HSE06 run on Au2Tl2I3Br5 [P1] finished: calculated min. direct gap = 1.299 eV
LDA run on Al4NAs2Bi [I-4] finished: C33 = 114.7 GPa, C44 = 56.90 GPa, Poisson's ratio from the Hill-averaged bulk and shear moduli = 0.280, longitudinal sound velocity v_l (polycrystalline) = 5.295 km s⁻¹, shear sound speed (polycrystalline) = 2.929 km s⁻¹, Debye temperature from elastic constants = 357.7 K
LDA run on Al4NAs2Sb [I-4] finished: formation energy per atom = -0.54 eV per atom
PBEsol run on Sc2GaN3 [I4/mmm], (001) in-plane biaxial strain of +2% finished: calculated min. direct gap = 0.441 eV
rMGGAC run on HfSn2SiO8 [I-4m2] finished: hole eff. mass (directional harmonic avg.) = 3.206 mₑ
HSE06 run on CdO [Pm-3n] finished: calculated min. direct gap = 1.577 eV [measured: CdO (Fm-3m): smallest direct gap 2.3 eV (approximate)]
r²SCAN run on Ti3Fe2Ga [P4/mmm] finished: D(E) averaged from about 0.2 eV below to about 0.2 eV above E_F = 0.523 states/eV per atom
PBEsol run on CsRbH2Te2 [Pm] finished: formation energy per atom = -0.52 eV per atom
HSE06 run on PdPtNi8 [P4/m] (remark: doubtful: it relaxed to a cell whose proportions differ from the given one's by over 8%) finished: D(E) averaged from about 0.4 eV below to about 0.4 eV above E_F = 0.394 states/eV per atom, spin polarization around the Fermi energy = -42.98 %, largest local magnetic moment (spin contribution) = 0.972 Bohr magnetons, PtNi4–PdNi4 mixing energy (I4/m endmembers as reference) = -0.022 meV/atom
PET-OMat-S (machine-learned potential) run on MgZn3S2Te2 [C2] finished: lowest zone-center optical phonon frequency (negative if imaginary) = 66.09 cm-1
r²SCAN run on Mg2SeS [P3m1], 2:2 superlattice finished: cell volume per atom = 24.3 Å3/atom
SevenNet-l3i5 (machine-learned potential) run on LiHfPdIn [F-43m] finished: longitudinal sound velocity v_l (polycrystalline) = 3.769 km s⁻¹, shear sound speed (polycrystalline) = 1.704 km s⁻¹, Debye temperature from elastic constants = 221.1 K
r²SCAN run on KLaHf2O6 [P4/mmm] finished: formation energy per atom = -3.65 eV per atom
OFR2 run on ZrCuGe [P4/nmm] (remark: doubtful: it includes the strain energy of another functional's geometry) finished: formation energy per atom = -0.62 eV per atom
GLLB-SC run on SrPdCl6 [R-3] (remark: doubtful) finished: hole eff. mass (directional harmonic avg.) = 3.407 mₑ
MS1 run on PdAl [P213] finished: D(E) averaged from about 0.2 eV below to about 0.2 eV above E_F = 0.258 states/eV per atom